DFT results

| crystal | symmetry | theory | result |
|---|---|---|---|
| K2RhCl5·H2O | Pnma | r²SCAN+rVV10 | formation energy -1.50 eV/atom |
| RbAsF6 (rubidium hexafluoroarsenate(V)) | R-3 | r2SCAN | volume 15.1 Å³/atom |
| LuAlGeO5 | Pbam | r2SCAN | volume 10.3 Å³/atom |
| Sn2MgLi2 | I4/mmm | a learned potential, on a structure that the potential relaxed and DFT didn't | volume by a learned potential, on a structure that it relaxed and DFT didn't 20.11 Å³ per atom; formation energy by a learned potential, on a structure that it relaxed and DFT didn't -0.270 eV per atom; energy above rivals by a learned potential, on a structure that it relaxed and DFT didn't 86 meV per atom |
| Cs2OsO2F4 | I4/mmm | r²SCAN+rVV10 | formation energy -2.27 eV/atom |
| HfSiTe4 | C2/m | r²SCAN+rVV10 | density 6.11 g/cm³; energy above competing phases 55 meV/atom; cohesive energy 4.06 eV/atom |
| Hg2Sb4O5Br4 | C2/c | r2SCAN | formation energy -1.05 eV/atom |
| Sn2NaRbF6 | R-3 | r²SCAN+rVV10 | formation energy -2.54 eV/atom |
| AuCuNa4As2 | C2/m | HSE06 | theoretical band gap 1.08 eV |
| Y2C2HBr | Cm | r2SCAN | logarithmic mean energy of the phonons that couple in r2SCAN 25.9 meV; London penetration depth without defects in r2SCAN 69 nm; coherence length without defects in r2SCAN 40 nm; spread of the superconducting gap over the Fermi surface in r2SCAN 38 %; product of λ and the phonons' mean square energy in r2SCAN 1792 meV² |
| A15 SnZr3 | - | r2SCAN | magnetic moment 0.23 μB/atom |
| AsSCl | P21/c | rev-vdW-DF2 | formation energy -0.47 eV/atom |